Simulation summary

Within r2SCAN, tetragonal Cu5AuGe2 (space group I4/mmm) is found to have a bare Drude plasma energy of 7.81 eV, an energy of the lowest-lying plasmon of 16.10 eV, a Q_LSP (−ε′/ε″) at 633 nm of 2.3, a solar energy absorption of an opaque layer of 24 %, a T_vis of a 10 nm film of 44 % and a hyperbolic spectral bandwidth Δ(ħω) of 0.00 eV.
cubic trimolybdenum heptaantimonide (Mo3Sb7) (space group Im-3m) was studied in r2SCAN, where its bare Drude plasma energy equals 2.32 eV, its solar energy absorption of an opaque layer equals 52 %, its T_vis of a 10 nm film equals 15 % and its mean imaginary dielectric constant ε₂ due to interband transitions at wavelengths of 800 to 2500 nm equals 9.1.
Within r2SCAN, hexagonal TbCuAl (space group P-62m) is found to have a bare Drude plasma energy of 3.59 eV, a minimum principal-axis bare plasma energy ħω_p,min of 3.20 eV, an energy of the lowest-lying plasmon of 14.36 eV, a solar energy absorption of an opaque layer of 43 %, a T_vis of a 10 nm film of 24 % and a hyperbolic spectral bandwidth Δ(ħω) of 0.00 eV.
rhombohedral ScZr2Ir4Zn (space group R-3m) was studied in r2SCAN, where its bare Drude plasma energy equals 4.06 eV, its energy of the lowest-lying plasmon equals 13.90 eV, its solar energy absorption of an opaque layer equals 46 %, its T_vis of a 10 nm film equals 31 %, its hyperbolic spectral bandwidth Δ(ħω) equals 0.00 eV and its mean imaginary dielectric constant ε₂ due to interband transitions at wavelengths of 800 to 2500 nm equals 34.
hexagonal Ti4AlCO2 (space group P6_3/mmc) was studied in r2SCAN, where its bare Drude plasma energy equals 2.92 eV, its minimum principal-axis bare plasma energy ħω_p,min equals 2.46 eV, its energy of the lowest-lying plasmon equals 13.50 eV, its Q_LSP (−ε′/ε″) at 633 nm equals 0.18, its solar energy absorption of an opaque layer equals 44 % and its T_vis of a 10 nm film equals 29 %.
Within r2SCAN, tetragonal V2FeCo (space group P4/mmm) is found to have a bare Drude plasma energy of 4.14 eV, an energy of the lowest-lying plasmon of 16.32 eV, a solar energy absorption of an opaque layer of 41 %, a T_vis of a 10 nm film of 15 %, a hyperbolic spectral bandwidth Δ(ħω) of 0.00 eV and a mean imaginary dielectric constant ε₂ due to interband transitions at wavelengths of 800 to 2500 nm of 39.
monoclinic Ba5Pt2Zn5 (space group C2/m) was studied in r2SCAN, where its bare Drude plasma energy equals 2.76 eV, its minimum principal-axis bare plasma energy ħω_p,min equals 2.48 eV, its energy of the lowest-lying plasmon equals 7.24 eV, its Q_LSP (−ε′/ε″) at 633 nm equals 0.62, its solar energy absorption of an opaque layer equals 42 % and its T_vis of a 10 nm film equals 44 %.
CaSc2Pd4Ga (space group R-3m) was studied in r2SCAN, where its bare Drude plasma energy equals 4.46 eV, its minimum principal-axis bare plasma energy ħω_p,min equals 4.39 eV, its energy of the lowest-lying plasmon equals 11.11 eV, its Q_LSP (−ε′/ε″) at 633 nm equals 0.30, its solar energy absorption of an opaque layer equals 39 % and its T_vis of a 10 nm film equals 43 %.
Within r2SCAN, AlB2-type holmium diboride is found to have a bare Drude plasma energy of 5.43 eV, a minimum principal-axis bare plasma energy ħω_p,min of 5.07 eV, an energy of the lowest-lying plasmon of 1.35 eV, a spectral width of the transmission window above the plasmon of 0.00 eV, a solar energy absorption of an opaque layer of 53 % and a T_vis of a 10 nm film of 49 %.
Within r2SCAN, orthorhombic LiIr5Be6 (space group Immm) is found to have a bare Drude plasma energy of 5.54 eV, a minimum principal-axis bare plasma energy ħω_p,min of 4.71 eV, a Q_LSP (−ε′/ε″) at 633 nm of 0.04, a solar energy absorption of an opaque layer of 39 %, a T_vis of a 10 nm film of 27 % and a hyperbolic spectral bandwidth Δ(ħω) of 0.00 eV.
Within r2SCAN, tetragonal Sc2IrAl (space group P4/mmm) is found to have a bare Drude plasma energy of 4.56 eV, a minimum principal-axis bare plasma energy ħω_p,min of 3.78 eV, an energy of the lowest-lying plasmon of 14.41 eV, a solar energy absorption of an opaque layer of 46 %, a T_vis of a 10 nm film of 21 % and a hyperbolic spectral bandwidth Δ(ħω) of 0.00 eV.
Within r2SCAN, BaAgAuZn2 (space group Imm2) is found to have a bare Drude plasma energy of 4.93 eV, a minimum principal-axis bare plasma energy ħω_p,min of 4.47 eV, an energy of the lowest-lying plasmon of 7.73 eV, a Q_LSP (−ε′/ε″) at 633 nm of 1.1, a solar energy absorption of an opaque layer of 30 % and a T_vis of a 10 nm film of 34 %.
Within r2SCAN, tetragonal Y3Ru2Rh (space group P4/mmm) is found to have a bare Drude plasma energy of 5.78 eV, a minimum principal-axis bare plasma energy ħω_p,min of 5.56 eV, an energy of the lowest-lying plasmon of 11.53 eV, a Q_LSP (−ε′/ε″) at 633 nm of 0.20, a solar energy absorption of an opaque layer of 41 % and a T_vis of a 10 nm film of 39 %.
Within r2SCAN, Pt2HfGa (space group Fm-3m) is found to have a bare Drude plasma energy of 6.14 eV, an energy of the lowest-lying plasmon of 14.82 eV, a Q_LSP (−ε′/ε″) at 633 nm of 0.72, a solar energy absorption of an opaque layer of 36 %, a T_vis of a 10 nm film of 49 % and a mean imaginary dielectric constant ε₂ due to interband transitions at wavelengths of 800 to 2500 nm of 40.
LaNi2Au3 (space group P6/mmm) was studied in r2SCAN, where its bare Drude plasma energy equals 3.30 eV, its minimum principal-axis bare plasma energy ħω_p,min equals 3.18 eV, its energy of the lowest-lying plasmon equals 9.66 eV, its Q_LSP (−ε′/ε″) at 633 nm equals 0.51, its solar energy absorption of an opaque layer equals 35 % and its T_vis of a 10 nm film equals 27 %.
monoclinic ordered CaZr0.5Ti0.5As2 (space group P2/m) was studied in r2SCAN, where its bare Drude plasma energy equals 2.25 eV, its minimum principal-axis bare plasma energy ħω_p,min equals 1.92 eV, its energy of the lowest-lying plasmon equals 16.73 eV, its solar energy absorption of an opaque layer equals 58 %, its T_vis of a 10 nm film equals 47 % and its hyperbolic spectral bandwidth Δ(ħω) equals 0.00 eV.